Simulation summary

monoclinic hafnium(IV) oxide, In–Sc defect pair (In_Hf–Sc_Hf), charge -1, spin 1/2, about C1 symmetry, nucleus: Hf with 7 O at 2.02 to 2.28 Å, 4.63 Å from the atom with the most spin | PBEsol on HSE06 geometries (remark: a lower, rearranged state exists; the isotropic part lacks core polarization) | ¹⁷⁷Hf Fermi contact hyperfine interaction: 9.64 MHz | ¹⁷⁷Hf dipolar HFC A_dip (A∥ = A_iso + 2A_dip): 1.06 MHz